## HfSnS2Se2 [Pm], uniaxial [001] strain of +2%
PBE+D3(BJ) results
volume: 24.2 Å³/atom

## MoS [P63/mmc]
PBE results
density of states within about 0.2 eV of the Fermi level: 0.939 states/eV per atom
mean Fermi velocity: 4.319 10⁵ m/s

## strontium hafnium zirconium oxide (Sr3HfZr2O9) [Cmmm]
PBEsol results
electron effective mass: 0.49 m_e

## hafnium vanadium boride (HfVB2) [Pmn21]
PET-OMAD-S (machine-learned potential) results
bulk modulus: 211 GPa

## GeC7 [P-43m], -0.5% biaxial strain parallel to (001)
PBE results
calculated smallest direct gap: 2.372 eV

## SrPbZrTiO6 [Pmm2]
MACE-MPA-0 (machine-learned potential) results
volume: 14.0 Å³/atom

## In4GaP5 [Imm2]
PBEsol results
hole mass (harmonic mean over directions): 0.139 m_e

## iridium platinum nickel silicide (IrPtNi2Si4) [Pm]
PBE results
formation energy: -0.60 eV/atom

## CsCl-type lithium auride [Pm-3m]
r2SCAN results
remark: doubtful
mean Fermi velocity: 11.62 10⁵ m/s

## Hg2SSe [Cm], +1.2% biaxial strain parallel to (001)
PET-OMAD-S (machine-learned potential) results
volume: 27.2 Å³/atom

## Cd4SSe2Te [Pmm2], [010] axis strained by +2%, remaining dimensions unchanged
PBEsol results
energy relative to the unstrained cell: 2.297 meV/atom
uniaxial stress, positive in tension: 1.501 GPa

## lanthanum yttrium aluminum oxide (LaYAl2O6) [Imm2], +1.5% (001) biaxial strain, out-of-plane dimension fixed
MACE-MPA-0 (machine-learned potential) results
energy relative to the unstrained cell: 6.440 meV/atom
mean in-plane stress, positive in tension: 6.117 GPa

## Mn3Cd3O8 [C2/m]
MACE-MPA-0 (machine-learned potential) results
remark: without LO-TO splitting
highest zone-center phonon: 559 cm-1

## ruthenium manganese oxide (RuMnO4) [Pmmm], -3% (001) biaxial strain, out-of-plane dimension fixed
SevenNet-l3i5 (machine-learned potential) results
energy relative to the unstrained cell: 36.07 meV/atom
mean in-plane stress, positive in tension: -20.98 GPa

## γ′-Fe4C [Pm-3m]
MACE-MPA-0 (machine-learned potential) results
remark: without LO-TO splitting
highest zone-center phonon: 641 cm-1

## C5SiN8 [I-4]
PBE results
density: 3.150 g/cm³
mean distance to the nearest neighbour: 1.382 Å
lattice constant a: 6.220 Å
lattice constant c: 5.456 Å
mean distance from the C site to its 4 nearest neighbours: 1.602 Å